Formula, Space group, System, Functional, Remark, top zone-centre optical mode [cm⁻¹]
Ti3V3MoCo, No. 148, -, MACE-MPA-0 (machine-learned potential), without LO-TO splitting, 264
FeCuSb2O6, No. 146, -, PET-OMat-S (machine-learned potential), without LO-TO splitting, 609
ZrMnCoSn, No. 216, -, PET-OMat-S (machine-learned potential), without LO-TO splitting, 227
LiHg2TlTe4, No. 121, -, PBEsol, without LO-TO splitting, 331
Na2BeGeAs2, P3m1, -, PET-OMAD-S (machine-learned potential), without LO-TO splitting, 592
YMn2O6, P-31m, -, PET-OMat-S (machine-learned potential), without LO-TO splitting, 656
CdSiH6, No. 148, -, PBEsol, without LO-TO splitting, 1850
C20H14N2O8, P-1, -, r2SCAN+D3(BJ), without LO-TO splitting, 3219
VNi7, No. 187, -, MACE-MPA-0 (machine-learned potential), without LO-TO splitting, 285
C22H14N2, No. 14, under 1.5 GPa, rVV10, without LO-TO splitting, 3428
cesium iodate, No. 160, "-2.4% biaxial strain parallel to (0001), zero out-of-plane strain", PET-OMat-S (machine-learned potential), without LO-TO splitting, 735
RuCo6Ag3, No. 156, -, PBEsol, without LO-TO splitting, 305
WRh2Ga, I4/mmm, -, MACE-MPA-0 (machine-learned potential), without LO-TO splitting, 205
Ti4Cu3, I4/mmm, -, EAM (force field), without LO-TO splitting, 275
CdMg2ZnS4, No. 156, -, SevenNet-l3i5 (machine-learned potential), without LO-TO splitting, 365
CaMgLa2O5, No. 71, -, PBEsol, without LO-TO splitting, 795